Computed values

| Formula | Case | Theory | Remark | Magnitude of the defect energy difference between the two domains [eV] |
|---|---|---|---|---|
| substitutional Al_Hf defect at the (010) 180° domain wall of Pca2_1 Hf0.5Zr0.5O2 | with the tetragonal pattern kept and the polar layers in register, cations ordered in planes that alternate along c, at +1% biaxial strain across the polar axis, charge -1, defect at (0, 0, 0) of the non-polar parent's cell, one defect per 53 Å² of wall | PBEsol on r2SCAN+rVV10 geometries | not checked against measurements; uncorrected for its images' field, which can attract the wall | 0.000 |
| substitutional Ti_Hf defect at the (100) 180° domain wall of Pca2_1 Hf0.5Zr0.5O2 | with the tetragonal pattern reversed and the polar layers in register, cations ordered in planes that alternate along c, charge 0, defect at (0, 0, 0) of the non-polar parent's cell, one defect per 51 Å² of wall | r2SCAN on r2SCAN+rVV10 geometries | not checked against measurements | 0.003 |